First-principles data

| formula | system | method | ¹⁷O HFC principal value Aii (lowest in magnitude) [MHz] | oxygen-17 hyperfine interaction tensor eigenvalue with the middle absolute value [MHz] | principal component of A(¹⁷O) with the largest absolute value [MHz] | core-polarisation term of the isotropic ¹⁷O HFCC [MHz] |
|---|---|---|---|---|---|---|
| α-Al₂O₃ | Hg_Al, charge 0, spin 1/2, about C1 symmetry, nucleus: O with 3 Al at 1.83 to 1.98 Å and 1 Hg at 2.05 Å, 4.13 Å from the atom with the most spin | DFT-HSE06 | -1.89 | -1.94 | -113 | 30.8 |